Computed values

1. monoclinic CoCrO(AsO4) (space group C2/c, #15): PBE+U stabilization energy of the best altermagnetic state over the best non-altermagnetic state 1.7 meV per magnetic atom, average altermagnetic spin splitting 0.106 eV, largest altermagnetic band splitting 0.49 eV
2. monoclinic BaPbFe2O5 (space group C2, #5): r2SCAN stabilization energy of the best altermagnetic state over the best non-altermagnetic state 2.8 meV per magnetic atom, average altermagnetic spin splitting 0.050 eV, largest altermagnetic band splitting 0.28 eV
3. RbLiMn2P2 (space group P4mm): r2SCAN+rVV10 stabilization energy of the best altermagnetic state over the best non-altermagnetic state 0.7 meV per magnetic atom, average altermagnetic spin splitting 0.087 eV, largest altermagnetic band splitting 0.31 eV
4. CuCrP2S6 (space group Cc): PBE stabilization energy of the best altermagnetic state over the best non-altermagnetic state 0.1 meV per magnetic atom, average altermagnetic spin splitting 0.005 eV, largest altermagnetic band splitting 0.05 eV
5. alpha-Fe2O3 (space group R-3c): r2SCAN+U stabilization energy of the best altermagnetic state over the best non-altermagnetic state 82.8 meV per magnetic atom
6. orthorhombic NaCuCl3 (space group Pnma, #62): r2SCAN stabilization energy of the best altermagnetic state over the best non-altermagnetic state 2.1 meV per magnetic atom, average altermagnetic spin splitting 0.010 eV, largest altermagnetic band splitting 0.10 eV
7. B8 MnO: r2SCAN+U stabilization energy of the best altermagnetic state over the best non-altermagnetic state 2.4 meV per magnetic atom, average altermagnetic spin splitting 0.100 eV, largest altermagnetic band splitting 0.76 eV
8. monoclinic BaMnFe3O7 (space group P2_1, #4): r2SCAN+U stabilization energy of the best altermagnetic state over the best non-altermagnetic state 29.7 meV per magnetic atom, average altermagnetic spin splitting 0.001 eV, largest altermagnetic band splitting 0.02 eV